Simulation summary

When lanthanum niobate (space group I4₁/a) (+1.5% biaxial strain in the (001) plane) is calculated with PBEsol, the energy relative to the unstrained cell is 4.593 meV/atom and the mean in-plane stress, positive in tension is 3.550 GPa.
We ran PBEsol on ScNaO₂ (space group I4₁/amd) and found that its lattice constant a is 4.387 Å, its lattice constant c is 9.348 Å, its density is 3.690 g/cm³, its mean distance to the nearest neighbour is 2.115 Å, its shortest distance from O to its first shell of neighbours is 2.084 Å and its longest distance from O to its first shell of neighbours is 2.208 Å.
We ran RPBE on Cu2CdSiSe4 (space group I-4) (-1.2% biaxial strain in the (001) plane) and found that its hole mass (harmonic mean over directions) is 0.249 m_e.
We ran LDA on AgRbGeF₆ (space group P3m1) (+1.6% uniaxial strain along [0001]) (remark: doubtful: it relaxed to a cell whose proportions differ from the given one's by over 8%) and found that its energy relative to the unstrained cell is 0.295 meV/atom and its uniaxial stress, positive in tension is 0.401 GPa.
We ran PBEsol on α-lithium aluminate (+1.5% biaxial strain in the (0001) plane) and found that its hole mass (harmonic mean over directions) is 1.753 m_e, its energy relative to the unstrained cell is 5.020 meV/atom and its mean in-plane stress, positive in tension is 6.972 GPa.
When PbCdSeTe (space group R3m) is calculated with r2SCAN+SOC (remark: doubtful: it includes the strain energy of another functional's geometry), the energy of formation is -0.51 eV per atom.
When BiHg₂I (space group R3m) is calculated with PBEsol, the calculated band gap is 0.00 eV.
When BiCsF₄ (space group R3̄m) is calculated with PBEsol, the volume is 19.5 Å³ per atom.
When Li₆PBi (space group P6̄m2) (-1.5% biaxial strain in the (0001) plane) is calculated with PBE, the lattice constant a is 4.474 Å, the lattice constant c is 8.075 Å, the density is 3.340 g/cm³, the mean distance to the nearest neighbour is 2.550 Å, the shortest distance from P to its first shell of neighbours is 2.577 Å and the longest distance from P to its first shell of neighbours is 2.861 Å.
We ran LDA on body-centered cubic molybdenum and found that its density of states within about 0.2 eV of the Fermi level is 0.622 states/eV per atom, its mean Fermi velocity is 8.187 10⁵ m/s, its shear modulus (Hill average) is 132.4 GPa, its Young's modulus (Hill average) is 345.3 GPa, its elastic constant C11 is 519.2 GPa and its elastic constant C12 is 180.3 GPa. Experimentally, it has a shear modulus of 119.64 GPa (polycrystal, 298 K), a Young's modulus of 324 GPa (bcc, 298 K), a C11 of 463.7 GPa (single crystal, 273 K) and a C12 of 176 GPa (bcc).
We ran r2SCAN+D4 on SbGaNP (space group Pm) and found that its density of states within about 0.2 eV of the Fermi level is 0.094 states/eV per atom.
When NbZr₂HfN₄ (space group R3m) (-0.75% uniaxial strain along [0001]) is calculated with PBEsol, the density of states within about 0.2 eV of the Fermi level is 0.362 states/eV per atom, the energy relative to the unstrained cell is 0.641 meV/atom and the uniaxial stress, positive in tension is -2.390 GPa.
We ran GLLB-SC on cesium silver antimony chloride double perovskite and found that its calculated smallest direct gap is 3.318 eV.
When Pb₂BiLiO₆ (space group R3) (-0.5% biaxial strain in the (0001) plane) is calculated with vdW-DF-C09, the volume is 14.1 Å³ per atom.
We ran Stillinger-Weber (force field) on Zn6S2Se3Te (space group Cm) and found that its volume is 22.8 Å³ per atom.
When RuTi₂LaO₆ (space group Cm) is calculated with PBE (remark: doubtful: it includes the strain energy of another functional's geometry), the energy of formation is -2.51 eV per atom.